Computed values

Crystal; System; Theory; Remark; ¹⁷O isotropic hyperfine coupling constant [MHz]; Principal ¹⁷O hyperfine coupling constant of smallest magnitude [MHz]; Intermediate-magnitude principal component of the oxygen-17 hyperfine interaction [MHz]; Largest-magnitude principal value of the ¹⁷O hyperfine tensor [MHz]
amorphous indium gallium zinc oxide with an atomic ratio of In:Ga:Zn = 2:1:3; "O atom (neighbours Zn at 1.96 Å (which has 4 O), Zn at 1.98 Å (4 O), Zn at 2.15 Å (4 O), In at 2.22 Å (6 O); H at 2.28 Å; 2.28 Å from the defect) at interstitial H (charge 0; as H on metal; nearest metals Zn at 1.7 Å, In at 2.0 Å, Zn at 2.8 Å, Zn at 2.9 Å and Zn at 3.0 Å)"; HSE06 on r²SCAN geometries; "a learned potential made the glass; the structure isn't a minimum in HSE06; this form is never the stable one in HSE06"; -30.7; -3.5; -3.8; -84.7
amorphous InGaZnO4 (a-InGaZnO4); "O atom (neighbours Zn at 2.03 Å (which has 5 O), Zn at 2.09 Å (4 O), In at 2.15 Å (5 O), In at 2.27 Å (5 O); 2.82 Å from the defect) at an O vacancy (charge +1; the missing O was bonded to 3 In and 1 Ga; nearest metals In at 2.1 Å, In at 2.3 Å, Ga at 2.3 Å, In at 2.5 Å and Ga at 3.4 Å)"; LAK on r²SCAN geometries; "not checked against measurements; a learned potential made the glass; it may ionize in a larger cell; this form is never the stable one in HSE06"; -55.5; -48.7; -49.1; -68.8